Computed values

With LDA, we obtain for a neutral La vacancy in KLaC4 (C2) (24-atom cell, from the pure elements) (remark: doubtful: it includes the strain energy of another functional's geometry) a formation energy of 5.98 eV.
With LAK, we obtain for a neutral Li interstitial in Lu2NbVO8 (I-4) (24-atom cell, from the pure elements) (remark: doubtful: it includes the strain energy of another functional's geometry) a formation energy of -0.32 eV.
With PBE, we obtain for a neutral C interstitial in Si2CGe (P-4m2) (32-atom cell, from the pure elements) a formation energy of 0.75 eV.
Calculations on a neutral In antisite on the Ga site (site 3 of 5) in Ga5InAs6 (P3m1) (36-atom host supercell, chemical potentials taken from the elemental phases) with PBEsol (remark: doubtful) yield a formation energy of 0.27 eV.
With PBEsol, we obtain for a neutral native Al interstitial in Ga2AlSb3 (P3m1) (24-atom host supercell, chemical potentials taken from the elemental phases) (remark: doubtful: it includes the strain energy of another functional's geometry) a formation energy of 1.09 eV.
With PET-OMat-S (machine-learned potential), we obtain for a neutral Si antisite on the Pd site (site 1 of 2) in RuCoPd2Si8 (P2/m) (24-atom host supercell, chemical potentials taken from the elemental phases) (remark: doubtful: it relaxed to a cell whose proportions differ from the given one's by over 8%) a formation energy of 1.83 eV.
Calculations on the neutral O vacancy (site 2 of 6) in HfZr3O8 (Pmm2) (24-atom host supercell, chemical potentials taken from the elemental phases) with MACE-MPA-0 (machine-learned potential) yield a formation energy of 5.79 eV.
Calculations on a neutral O interstitial in Nb5Sb4 (I4/m) (27-atom cell, from the pure elements) with PBE yield a formation energy of -2.51 eV.
Calculations on the neutral S vacancy (next to 3 Hf) in a sheet of Hf2SnS6 (27-atom host supercell, chemical potentials taken from the elemental phases) with PET-OMAD-S (machine-learned potential) yield a formation energy of 2.67 eV.
With PBE+D3(BJ), we obtain for a neutral S antisite on the Se site (site 1 of 2) in Hf2SSe2Te (P3m1) (24-atom host supercell, chemical potentials taken from the elemental phases) a formation energy of -0.51 eV.
With PBE+D3, we obtain for the neutral Bi vacancy (site 3 of 3) in tsumoite (bismuth monotelluride) (in the bismuth-rich limit, using a cell of 36 atoms) (remark: doubtful: it includes the strain energy of another functional's geometry) a formation energy of 1.59 eV.
Calculations on the neutral K vacancy in K2GeAs2 (Ibam) (30-atom host supercell, chemical potentials taken from the elemental phases) with PET-OMat-S (machine-learned potential) yield a formation energy of 1.46 eV.
With PBE, we obtain for a neutral La-on-Y antisite in LaYAl2O6 (R32) (40-atom cell, from the pure elements) a formation energy of -0.06 eV.
Calculations on the neutral Ga vacancy in InGaAl2O6 (R3) (40-atom host supercell, chemical potentials taken from the elemental phases) with MACE-MPA-0+D3(BJ) (machine-learned potential) yield a formation energy of 8.81 eV.
With PET-OMat-S (machine-learned potential), we obtain for a neutral Ti-on-Ta antisite in TiNb2TaC4 (P2/m) (32-atom cell, from the pure elements) a formation energy of -0.54 eV.
Calculations on the neutral Rb vacancy in cubic rubidium magnesium trifluoride (40-atom host supercell, chemical potentials taken from the elemental phases) with r2SCAN yield a formation energy of 7.34 eV.
With PBEsol, we obtain for a neutral Mg vacancy (site 2 of 2) in CaMg3H8 (Immm) (24-atom cell, from the pure elements) a formation energy of 3.08 eV.
With MACE-MPA-0 (machine-learned potential), we obtain for a neutral Co antisite on the Si site (next to 3 Co, 6 Si and 1 Ti) in TiCoNiSi6 (P3m1) (36-atom host supercell, chemical potentials taken from the elemental phases) a formation energy of 0.46 eV.
With rSCAN, we obtain for the neutral N vacancy (site 3 of 3) in Hf3Zr2N5 (Immm) (30-atom host supercell, chemical potentials taken from the elemental phases) (remark: doubtful: it includes the strain energy of another functional's geometry) a formation energy of 3.51 eV.
Calculations on a neutral N vacancy in WC-type NbN (P-6m2) (36-atom cell, Nb-rich) with r2SCAN yield a formation energy of 2.12 eV.
Calculations on a neutral Sc vacancy in ScCu2AlO4 (P2/m) (32-atom cell, from the pure elements) with PBE yield a formation energy of 9.61 eV.
With MACE-MPA-0 (machine-learned potential), we obtain for a neutral Ga vacancy in luzonite-type Ga3InP4 (P-43m) (32-atom cell, from the pure elements) a formation energy of 2.53 eV.
Calculations on the neutral Cr vacancy in Mo3CrN4 (P-3m1) (32-atom host supercell, chemical potentials taken from the elemental phases) with PET-OMat-S (machine-learned potential) yield a formation energy of -0.15 eV.
With r2SCAN, we obtain for the neutral O vacancy (next to 1 Sb and 2 Zn) in schafarzikite-type zinc antimonite (28-atom host supercell, chemical potentials taken from the elemental phases) a formation energy of 4.09 eV.
With r2SCAN, we obtain for a neutral O interstitial in LaGa2 (Cmmm) (under -2.4% of biaxial strain in the (11-20) plane, 24-atom cell, Ga-rich) (remark: doubtful: it includes the strain energy of another functional's geometry) a formation energy of -3.67 eV.
Calculations on the neutral P vacancy in Cs3P2Cl9 (P-3m1) (28-atom host supercell, chemical potentials taken from the elemental phases) with r2SCAN+rVV10 (remark: doubtful: it includes the strain energy of another functional's geometry) yield a formation energy of 3.01 eV.
Calculations on a neutral native Ni interstitial in nickel (I4/mmm) (biaxially strained by +1.5% in the (001) plane, supercell of 27 atoms, pure-element chemical potentials) with SevenNet-l3i5 (machine-learned potential) yield a formation energy of 4.57 eV.
With LDA, we obtain for the neutral Ge vacancy in a sheet of GST-124 (28-atom host supercell, chemical potentials taken from the elemental phases) (remark: doubtful: it includes the strain energy of another functional's geometry) a formation energy of 1.59 eV.
Calculations on a neutral O interstitial in L12 Fe3Ni (Pm-3m) (in the nickel-rich limit, using a cell of 32 atoms) with PBEsol yield a formation energy of -0.51 eV.
Calculations on a neutral H interstitial in Si3C (Imm2) (in the silicon-rich limit, using a cell of 40 atoms) with rev-vdW-DF2 (remark: doubtful: it includes the strain energy of another functional's geometry) yield a formation energy of 0.73 eV.
Calculations on the neutral Te vacancy (site 1 of 3) in Bi4Se3Te3 (Cm) (30-atom host supercell, chemical potentials taken from the elemental phases) with r2SCAN+D3(BJ) yield a formation energy of 1.80 eV.
With SevenNet-0+D3(BJ) (machine-learned potential), we obtain for the neutral Al vacancy (site 4 of 4) in InGaAl4P4As2 (C2) (48-atom host supercell, chemical potentials taken from the elemental phases) a formation energy of 2.64 eV.